wurtzite CdS (P63mc) was studied in r²SCAN+rVV10 with HSE06 band edges, where its p-type limit of EF − EV equals -0.04 eV and its n-type doping limit (E_CBM − EF) equals -0.81 eV. Ag2MgSnS4 (P-42m, No. 111) was studied in r²SCAN with HSE06 band edges, where its p-type limit of EF − EV equals 0.32 eV and its n-type doping limit (E_CBM − EF) equals 0.35 eV. Au3ScO6 (P-1, No. 2) was studied in r²SCAN with HSE06 band edges (remark: only lower bounds), where its p-type limit of EF − EV equals -0.25 eV and its n-type doping limit (E_CBM − EF) equals 0.13 eV. BaNdGaO4 (P212121) was studied in r²SCAN with HSE06 band edges, where its p-type limit of EF − EV equals 1.19 eV and its n-type doping limit (E_CBM − EF) equals 1.16 eV. Within r²SCAN+rVV10 with HSE06 band edges, antifluorite K2Te is found to have a p-type limit of EF − EV of 0.86 eV and an n-type doping limit (E_CBM − EF) of -0.80 eV. Within r²SCAN with HSE06 band edges, ordered Mg0.5Zn0.5S (P-4m2, No. 115) is found to have a p-type limit of EF − EV of 0.17 eV and an n-type doping limit (E_CBM − EF) of 0.00 eV. AgAuO2 (P21/c, No. 14) was studied in r²SCAN with HSE06 band edges, where its p-type limit of EF − EV equals -0.08 eV and its n-type doping limit (E_CBM − EF) equals 0.07 eV. Within r²SCAN+rVV10 with HSE06 band edges, GeSiS3 (P21/c) is found to have a p-type limit of EF − EV of 0.46 eV and an n-type doping limit (E_CBM − EF) of 1.04 eV. Within r²SCAN with HSE06 band edges, MgBeSe2 (I-42d, No. 122) is found to have a p-type limit of EF − EV of -0.12 eV and an n-type doping limit (E_CBM − EF) of 0.40 eV. Ag2MgGeO4 (I-4, No. 82) was studied in r²SCAN with HSE06 band edges, where its p-type limit of EF − EV equals 0.64 eV and its n-type doping limit (E_CBM − EF) equals -0.13 eV. CaGa2As2 (R-3m, No. 166) was studied in r²SCAN with HSE06 band edges, where its p-type limit of EF − EV equals -1.61 eV and its n-type doping limit (E_CBM − EF) equals 0.27 eV. ordered CdSe0.25S0.75 (R3m, No. 160) was studied in r²SCAN+rVV10 with HSE06 band edges, where its p-type limit of EF − EV equals -0.21 eV and its n-type doping limit (E_CBM − EF) equals -0.77 eV.